We ran PET-MAD-S 1.6 (machine-learned potential) on CsRbMg2Sb2 (P4mm) (remark: without LO-TO splitting) and found that its ω$_{max}$(Γ) is 254 cm^-1.
When Mg2Pt3Si (R-3m) (on the lattice of Mg2Ni3Si) is calculated with r2SCAN, the DOS near E$_F$ (about ±0.2 eV) is 0.241 states/eV per atom.
We ran rMGGAC on Cs$_2$ZrBr$_5$Cl (Cm, No. 8) (remark: doubtful) and found that its directionally averaged hole effective mass (harmonic mean) is 2.297 m0.
When 2H-niobium(IV) selenide (+1.5% shear strain between [1-100] and [0001]) is calculated with HSE06+D3(BJ), the computed E$_g$ is 0.0 eV. Experiment gives unstrained NbSe2 (2H, P63/mmc) a band gap of 0 eV (a metal, no gap).
We ran PBEsol on Ti$_2$CrMn$_2$Fe (C2/m, No. 12) and found that its heat of formation is -0.3 eV per atom.
We ran PBEsol on Rb2SeCl4IBr (I4mm) and found that its heat of formation is -1.1 eV per atom.
When Ba3Cd2Sb4 (C2/m) is calculated with r2SCAN, the heat of formation is -1.0 eV per atom.
We ran PET-OMAD-S (machine-learned potential) on Zr4CP3 (Pm-3m) and found that its heat of formation is -1.2 eV per atom.
When MgScY (I4mm, No. 107) is calculated with HSE06, the computed E$_g$ is 0.0 eV.
We ran SevenNet-0 (machine-learned potential) on Zr$_6$AlGa$_2$N$_3$ (C2/m, No. 12) and found that its heat of formation is -1.1 eV per atom.
We ran PBEsol on Nb$_5$Hf (C2/m, No. 12) (-1.5% uniaxial strain along [100], other dimensions held) (remark: without LO-TO splitting) and found that its ω$_{max}$(Γ) is 204 cm^-1.
We ran PBEsol on MgCdHgZnTe$_4$ (Pm, No. 6) and found that its heat of formation is -0.4 eV per atom.